Simulation summary

dried amorphous SiO2, with strained, exposed Si and 1.4 free OH per nm², O atom (in C3H7O; bonded to C, and to Si of the surface; accepting an H bond from O) of reacted iPrOH (split into C3H7O (on Si) and H (on O)), coverage 0.69 per nm² | PBEsol ΔSCF on r2SCAN+rVV10 geometries (remark: its lab check passed, but had no case like this; one small patch, and a learned potential made the glass; the surface is metastable, as it has a lower form; other products may be lower) | core-level O 1s binding energy (from the vacuum level of the adsorbate-free surface, calibrated to one measured line) 538.32 eV | core-level O 1s binding-energy shift (relative to the substrate's own line) 0.14 eV